One Ne atom in amorphous phase of InGaZnO4 (at rest in the deepest energy well of a single cell, centered 2.15 Å from the closest atom of the undisturbed matrix, with a closest contact of 2.40 Å between Ne and O) was studied in r²SCAN+rVV10 (remark: a learned potential made the glass), where its Bader effective charge of neon equals -0.06 e, its maximum atomic displacement of the glass equals 0.28 angstrom and its glass strain energy equals 0.16 eV.